{"formula": "monoclinic HfO₂(001) after amination to coverages of 3.8 nm⁻² bridging NH₂ and 3.8 nm⁻² bridging OH", "case": "MoF6 adsorbed, in-plane cell area 1.06 nm²", "xc": "r²SCAN+rVV10", "remark": "includes a surface proton's move; the slab has a lower form", "change in the cell's dipole moment on adsorption (positive if its positive end points outward) [e Å]": -0.71, "zero-point correction to the adsorption energy, ΔE_ZPE [eV]": 0.06, "entropy change on adsorption (harmonic approximation, 250 °C, 1 bar) [J/(mol K)]": -187}